DFT results

K2Mn2CrO6 in C2 was studied in r2SCAN+U shifted to the HSE06 gap, where its calculated onset above band gap equals 0.52 eV, its onset of direct absorption at 10 per μm equals 3.46 eV, its direct absorption at 589 nm equals 0.00 per μm and its efficiency of an ideal solar cell 0.5 μm thick by direct absorption equals 2.7 %.

KTlAgBr6 in C2 was studied in r2SCAN+rVV10 shifted to the HSE06 gap, where its calculated onset above band gap equals 0.15 eV, its onset of direct absorption at 10 per μm equals 1.31 eV, its direct absorption at 589 nm equals 12 per μm and its efficiency of an ideal solar cell 0.5 μm thick by direct absorption equals 22.7 %.

silver thioarsenate (Ag3AsS4) in I-42m was studied in r2SCAN shifted to the HSE06 gap, where its calculated onset above band gap equals 0.03 eV, its onset of direct absorption at 10 per μm equals 2.23 eV, its direct absorption at 589 nm equals 7.6 per μm and its efficiency of an ideal solar cell 0.5 μm thick by direct absorption equals 30.3 %.

Within r2SCAN+rVV10 shifted to the HSE06 gap, C4H4MnN8O2 in P21/c is found to have a calculated onset above band gap of 0.09 eV, an onset of direct absorption at 10 per μm of 2.22 eV, a direct absorption at 589 nm of 0.00 per μm and an efficiency of an ideal solar cell 0.5 μm thick by direct absorption of 16.9 %.

Cs3InAs2 in Ibam was studied in r2SCAN+rVV10 shifted to the HSE06 gap, where its calculated onset above band gap equals 0.26 eV, its onset of direct absorption at 10 per μm equals 2.11 eV, its direct absorption at 589 nm equals 9.8 per μm and its efficiency of an ideal solar cell 0.5 μm thick by direct absorption equals 25.7 %.

bismuth tellurochloride (BiTeCl) in P3m1 was studied in r2SCAN shifted to the HSE06 gap with spin–orbit coupling, where its calculated onset above band gap equals 0.08 eV, its onset of direct absorption at 10 per μm equals 1.64 eV, its direct absorption at 589 nm equals 20 per μm and its efficiency of an ideal solar cell 0.5 μm thick by direct absorption equals 28.1 %.

PtGeSe in Pca21 was studied in r2SCAN shifted to the HSE06 gap, where its calculated onset above band gap equals 0.63 eV, its onset of direct absorption at 10 per μm equals 1.70 eV, its direct absorption at 589 nm equals 31 per μm and its efficiency of an ideal solar cell 0.5 μm thick by direct absorption equals 15.1 %.

Within r2SCAN shifted to the HSE06 gap with spin–orbit coupling, CaCoNpO6 in P-31c is found to have a calculated onset above band gap of 0.13 eV, an onset of direct absorption at 10 per μm of 2.95 eV, a direct absorption at 589 nm of 0.00 per μm and an efficiency of an ideal solar cell 0.5 μm thick by direct absorption of 11.8 %.

Within r2SCAN+rVV10 shifted to the HSE06 gap, Rb3AlP2 in Ibam is found to have a calculated onset above band gap of 0.51 eV, an onset of direct absorption at 10 per μm of 2.46 eV, a direct absorption at 589 nm of 6.3 per μm and an efficiency of an ideal solar cell 0.5 μm thick by direct absorption of 17.8 %.

Within r2SCAN+rVV10 shifted to the HSE06 gap, CsBiIn2Br6 in R3 is found to have a calculated onset above band gap of 0.07 eV, an onset of direct absorption at 10 per μm of 2.67 eV, a direct absorption at 589 nm of 0.00 per μm and an efficiency of an ideal solar cell 0.5 μm thick by direct absorption of 15.2 %.

Within r2SCAN+rVV10 shifted to the HSE06 gap, Sr2LaPaBi4 in P2/m is found to have a calculated onset above band gap of 0.11 eV, an onset of direct absorption at 10 per μm of 1.05 eV, a direct absorption at 589 nm of 42 per μm and an efficiency of an ideal solar cell 0.5 μm thick by direct absorption of 11.8 %.

Within r2SCAN+rVV10 shifted to the HSE06 gap, Rb2AmCl6 in I4/m is found to have a calculated onset above band gap of 0.05 eV, an onset of direct absorption at 10 per μm of 2.05 eV, a direct absorption at 589 nm of 6.6 per μm and an efficiency of an ideal solar cell 0.5 μm thick by direct absorption of 22.0 %.

Within r2SCAN shifted to the HSE06 gap, Li2NbO3 in C2/m is found to have a calculated onset above band gap of 0.48 eV, an onset of direct absorption at 10 per μm of 2.15 eV, a direct absorption at 589 nm of 0.00 per μm and an efficiency of an ideal solar cell 0.5 μm thick by direct absorption of 14.0 %.

Li3USn2S6 in C2/m was studied in r2SCAN shifted to the HSE06 gap, where its calculated onset above band gap equals 0.22 eV, its onset of direct absorption at 10 per μm equals 2.25 eV, its direct absorption at 589 nm equals 6.8 per μm and its efficiency of an ideal solar cell 0.5 μm thick by direct absorption equals 24.8 %.

CsYP2Se5S2 in C2 was studied in r2SCAN+rVV10 shifted to the HSE06 gap, where its calculated onset above band gap equals 0.31 eV, its onset of direct absorption at 10 per μm equals 3.07 eV, its direct absorption at 589 nm equals 0.00 per μm and its efficiency of an ideal solar cell 0.5 μm thick by direct absorption equals 9.5 %.

CuPuCl6 in C2/m was studied in r2SCAN+rVV10 shifted to the HSE06 gap, where its calculated onset above band gap equals 0.45 eV, its onset of direct absorption at 10 per μm equals 3.03 eV, its direct absorption at 589 nm equals 0.00 per μm and its efficiency of an ideal solar cell 0.5 μm thick by direct absorption equals 5.7 %.